ωB97M-V//ωB97X-D3(BJ) predicts that the gas-phase ion-pair formation e⁻ + SeCl(OtBu) → Se(OtBu)⁺ + Cl⁻ + e⁻ (remark: not checked against measurements) has a thermochemical threshold energy at 0 K of 7.26 eV.
G0W0@ωB97X-D3(BJ)//ωB97X-D3(BJ) predicts that gaseous SiH2Et (name: ethyldihydridosilicon) (remark: not checked against measurements) has a binding energy of occupied level 13 (counted from the highest, with levels of like energy grouped) of 24.4 eV.
r2SCAN meta-GGA predicts that Pca2₁ ZrO₂ with Mg on 3.12% and Ta on 6.25% of the cation sites (stress-free, one quasi-random Zr29Ta2MgO64 cell, uniform polarization reversal with oxygen crossing the cation planes, through Pbcm) (remark: the same calculation in r2SCAN+rVV10 missed its lab check; real films switch at far lower fields) has an intrinsic coercive field from the path's steepest slope (forward) of 14.4 MV/cm and an intrinsic coercive field from the path's steepest slope (backward) of 14.6 MV/cm.
DFT (PBEsol) predicts that the band of the O-H stretch of hydrogen-bonded OH bonded to Hf and Si (one mode per cell) at the reacting site before the step O-HfCl3* + glycol → O-HfCl2(OCH2CH2OH)* + HCl (earlier: HfCl4 binds at O-H and loses Cl as HCl) on Q³ α-cristobalite SiO₂(101) surface (4.9 SiOH nm⁻²) (1.6 nm² cell) has a mean length of the stretching bonds of 0.998 Å.
rev-vdW-DF2 gives the band of the Mo-O stretch of O bonded to Hf and Mo (one mode per cell) at the reacting site after the step O-MoF5* + H2O → O-MoF4(OH)* + HF (earlier: MoF6 binds at O-H and loses F as HF) on hydroxylated m-HfO₂(-111) (2.3 terminal OH and 2.3 μ-OH per nm²) (1.3 nm² cell) (remark: not checked against measurements; other bonds also changed, which the equation doesn't show; the product may have lower forms) an infrared intensity (per cell, field normal to the surface) of 0.8 km/mol.
LAK on r2SCAN geometries gives an O atom (bonded to 2 In and 2 Zn; 2.54 Å from the defect) at an O vacancy (charge 0; the missing O was bonded to 2 In and 2 Zn; nearest metals Zn at 2.1 Å, Zn at 2.2 Å, In at 2.3 Å, In at 2.6 Å and Zn at 3.3 Å) in a-In-Zn-O (cation ratio In:Zn = 1:2) (remark: such values missed their lab check; a learned potential made the glass; the sign means little, as η is near 1) a quadrupole coupling C_Q of ¹⁷O of 2.82 MHz.
HSE06 on r2SCAN geometries gives an O atom (bonded to 2 In, 1 Ga and 1 Zn; 3.23 Å from the defect) at an O vacancy holding one H (charge -1; as H on metal; the missing O was bonded to 1 Ga and 3 Zn; nearest metals Zn at 1.6 Å, Zn at 1.8 Å, Ga at 1.9 Å, Zn at 2.0 Å and In at 3.4 Å) in a-InGaZnO₄ (remark: such values missed their lab check; a learned potential made the glass; metals trap two of the electrons, and in HSE06 such forms are almost never as stable as charge +1) a quadrupole coupling C_Q of ¹⁷O of -1.34 MHz.
HSE06 ΔSCF on r2SCAN+rVV10 geometries predicts that a surface F atom (bonded to B of the adsorbate; 2.7 Å above the adsorbate-free surface's top heavy atom) beside reacted BCl3 (split into BCl2F (with F from the slab, with no bond to the surface) and Cl (on Si)) on Si(111), with one F on each top Si atom (coverage 0.87 per nm²) (remark: its lab check passed, but had no case like this; an idealized termination; other products may be lower) has a core-level F 1s binding energy (from the vacuum level of the adsorbate-free surface, calibrated to one measured line) of 693.07 eV.
rev-vdW-DF2 gives B at a subsurface interstitial site of the Ni/Si-terminated NiSi(010) surface (axes b < a < c, 1.7 B atoms/nm², most stable site 2.15 to 4.3 Å deep) a vibrational frequency of B in the fixed host (lowest of three modes) of 357 cm⁻¹, a vibrational frequency of B in the fixed host (middle of three modes) of 486 cm⁻¹ and a vibrational frequency of B in the fixed host (highest of three modes) of 497 cm⁻¹.
harmonic transition-state theory on RPBE//rev-vdW-DF2 predicts that the reaction CH3CHCH* → CH3CCH* + H* on Al-terminated D023-ZrAl3(110) has a log10 of the forward rate constant in s⁻¹ (200 °C) of 0.0, a log10 of the forward rate constant in s⁻¹ (300 °C) of 2.2, a log10 of the forward rate constant in s⁻¹ (400 °C) of 3.8 and a log10 of the backward rate constant in s⁻¹ (300 °C, per site at unit coverages) of 3.9.
rev-vdW-DF2 predicts that the reaction Rh(hfac)(CO)2(g) + 5/3 O3(g) → Rh(s) + 5/2 CF2O(g) + 2 CO2(g) + 5/2 CO(g) + HF(g) (hfac: hexafluoroacetylacetonate) (remark: this method missed its lab check, putting depositions too far uphill) has an electronic reaction energy of -10.66 eV, a reaction free energy with each gas at 1 bar (200 °C) of -14.78 eV, a reaction free energy with each gas at 1 bar (300 °C) of -15.59 eV and a reaction free energy with each gas at 1 bar (400 °C) of -16.39 eV.
RPBE predicts that chlorine substituted on an Si site at the coincidence interface of tetragonal MoSi₂(110) with TiN(001) (one solute atom per 1.06 nm², matched at 6:12 surface cells, rotated by 1.7°, TiN strained by 2.7% and -3.8%) (remark: the same calculation in r2SCAN missed its lab check; an idealized interface, with no sites tried inside the TiN) has a Rice-Wang change in the work of separation per solute atom (negative if embrittling) (solute on the TiN fracture surface) of -2.63 eV.